First-principles data

[PBEsol on rescaled r2SCAN geometries] Ta4N3 in I4/mmm, C trapped at a vacancy of N, the lowest of the inequivalent N sites (remark: not checked against measurements): log10 of the vacancy concentration per host atom required to trap 50% of the C at 100 °C = -8.8, log10 of the vacancy concentration per host atom required to trap 50% of the C at 400 °C = -5.2, log10 of the vacancy concentration per host atom required to trap 50% of the C at 800 °C = -3.6
[r2SCAN+rVV10 on rescaled r2SCAN geometries] Mo3Si (trimolybdenum silicide) in Pm-3n, no. 223, C at a vacancy trap on the Si sublattice (remark: not checked against measurements): log10 of the vacancy concentration per host atom required to trap 50% of the C at 100 °C = -38.8, log10 of the vacancy concentration per host atom required to trap 50% of the C at 400 °C = -22.1, log10 of the vacancy concentration per host atom required to trap 50% of the C at 800 °C = -14.4